## Y2BiO2 (yttrium bismuth oxide) (space group I4/mmm)
DFT-PBEsol results
D(E) averaged from about 0.4 eV below to about 0.4 eV above EF: 0.121 states/eV per atom

## GeInS3 (space group P-31m), two-dimensional crystal, 4-layer
HSE06+D3 results
electron affinity (EA): 4.45 eV

## FeGe11N12O6 (space group P1)
DFT-r2SCAN results
maximum site-projected spin moment: 3.074 Bohr magnetons

## AlCu2Se2Te (space group Cm), P incorporated on the Te sublattice (P_Te), 1/6 substitution
DFT-PBEsol results
energy of substitution: 0.58 eV

## L12 TiCo3 (space group Pm-3m), Sn substituting for Co, 1 in 24
DFT-PBEsol results
remark: doubtful
net spin magnetisation per cell: 7.265 Bohr magnetons

## LaRhPdSbAs (space group P4/nmm), (100) surface, 17.9 Å film
DFT-HSE06 results
calculated band gap: 0.00 eV

## Mn-Ga compound Mn5Ga6 (space group Immm)
BEEF-vdW results
remark: doubtful: it includes the strain energy of another functional's geometry
E_form: -0.10 eV per atom

## Ag2Zn2Sn (space group P4/mbm), Li substituting for Zn, 1 in 12
DFT-r2SCAN results
unit-cell edge length a: 7.757 angstrom
unit cell dimension c: 3.015 angstrom
average bond length at the dopant site (11 nearest neighbors): 2.866 angstrom
volume change per atom: -0.115 %